Computed values

filled skutterudite SrRu4As12 | DFT-r2SCAN | volume per atom: 18.4 A^3/atom
Mg1 O6 Sn2 Sr1 [R3, rhombohedral] | DFT-HSE06 | calculated E_gap: 4.81 eV
Hg1 O6 Ra2 W1 [Fm-3m, cubic] | DFT-HSE06 | calculated E_gap: 3.66 eV
Li2 O6 Sb1 Ta1 [P2/c, monoclinic] | DFT-r2SCAN | static dielectric constant: 23.6